Computed values

HSE06 on r2SCAN geometries predicts that an O atom (bonded to 2 In, 1 Ga and 1 Zn; 3.64 Å from the defect) (the higher in coupling of 2 such) at interstitial H (charge -1; as a hydroxyl; nearest metals Zn at 2.5 Å, Ga at 2.8 Å, In at 2.9 Å, Zn at 3.0 Å and Ga at 3.1 Å) in a-InGaZnO4 cooled at a rate of 270 × 10¹² K/s (remark: such values missed their lab check; a learned potential made the glass; metals trap two of the electrons, and in HSE06 such forms are almost never as stable as charge +1; includes a lasting rearrangement of the glass) has an electric quadrupole coupling constant C_Q of the O-17 nucleus of 4.61 MHz.